Computed values

Cs<sub>2</sub>HfTiBr<sub>6</sub> (cesium hafnium titanium bromide) (P-3m1, #164) | WC | net magnetic moment 0.19 μB/atom
Fe<sub>3</sub>CdSn intermetallic (R3m, #160) | PBE | net magnetic moment 1.29 μB/atom
ThCr2Si2-type Co<sub>2</sub>BaAs<sub>2</sub>, collinear AFM, moments changing sign from one (100) plane to the next | LDA | net magnetic moment 0.00 μB/atom
MnAl<sub>4</sub> intermetallic (Im-3m, #229), cell parameters taken from MnGa<sub>4</sub> | PBEsol | net magnetic moment 0.00 μB/atom
TiReTe4 (P-6m2), at 0.5 GPa | PBEsol | net magnetic moment 0.03 μB/atom
HfMoO4 (P4/mmm) | PBEsol (remark: not the ground state) | net magnetic moment 0.33 μB/atom
MnV<sub>2</sub>O<sub>6</sub> (manganese vanadium oxide) (C2/m, #12) | PBE | net magnetic moment 0.56 μB/atom
Tl<sub>6</sub>FeO<sub>4</sub> (thallium iron oxide) (P6<sub>3</sub>mc, #186) | PBE+U | net magnetic moment 0.36 μB/atom
Co2CO (P-6m2) | MS2 | net magnetic moment 0.54 μB/atom
GdOBr (P4/nmm) | TPSS | net magnetic moment 2.33 μB/atom
RbNiI<sub>3</sub> (rubidium nickel iodide) (P6<sub>3</sub>/mmc, #194) | PBEsol+U | net magnetic moment 0.40 μB/atom
NiBa<sub>2</sub>Ge<sub>2</sub>O<sub>7</sub> (P2<sub>1</sub>2<sub>1</sub>2, #18) | r2SCAN | net magnetic moment 0.17 μB/atom
rhombohedral BiFeO3 (R3c), +3.6% biaxial strain in the (0001) plane | mBJ | net magnetic moment 0.00 μB/atom; vs observed: BiFeO3 (perovskite): saturation moment per atom = 0.01 μB (in a saturating field, 5 K, weak ferromagnetism of canted antiferromagnet, epitaxial film, SQUID magnetometry)
ilmenite-type NiMnO<sub>3</sub>, uniaxial [1-100] strain of +4.5%, laterally clamped | PBE (remark: not the ground state) | net magnetic moment 1.00 μB/atom; vs observed: unstrained NiMnO3 (R-3): saturation moment per atom = 0.088 μB (298 K, room temperature, not ground state)
Fe<sub>4</sub>Co<sub>3</sub>Pt intermetallic (Cmmm, #65), +2% uniaxial deformation along [010] | WC | net magnetic moment 2.12 μB/atom
MgV2O4 (Cmcm) | PBE | net magnetic moment 0.47 μB/atom